Computed values

## InGa4AlAs6 in Pmm2, on the lattice of InGa4AlP6
DFT-r2SCAN results
median of the energy distribution of optical transitions: 4.807 eV

## C40 moly disilicide, -0.5% uniaxial strain along [11-20]
mTASK results
median of the energy distribution of optical transitions: 3.960 eV